HISS predicts that oxygen interstitial close to the amorphous HfO2/amorphous In2O3 interface (inside the amorphous In2O3 film, 5.0 Å off interface 2, +2 state bonded to 2 indium and 1 oxygen, -2 state bonded to 3 indium) (remark: one site in one model; a metastable level in HSE06; includes a wider rearrangement of the stack; not converged with the cell's size; the same calculation in HSE06 missed its lab check) has a transition level above valence band of amorphous In2O3 (-1/-2) of 1.92 eV.